First-principles data

Al3InP2Sb2 (Cm, no. 8)
functional: rSCAN
remark: doubtful: it includes the strain energy of another functional's geometry
formation energy: -0.4 eV/atom

Co2NiCu3Al6 (Cm), Pd substituting for Cu (site 2 of 3), 1 in 9
functional: AM05
density of states within about 0.4 eV of the Fermi level: 0.387 states/eV per atom
spin polarisation near the Fermi level: -0.41 %

(100)-oriented GdSr2O4 surface (Pbam, no. 55), 12.2 Å film
functional: PBEsol
magnetic moment: 0.9 μB/atom

CoNi3Cu4 (Cmm2), neutral Cu vacancy (site 3 of 3), 32-atom cell
functional: r²SCAN+rVV10
density of states within about 0.4 eV of the Fermi level: 0.842 states/eV per atom
spin polarisation near the Fermi level: -59.35 %
net spin moment of the cell: 14.07 μB
largest spin moment on one atom: 2.039 μB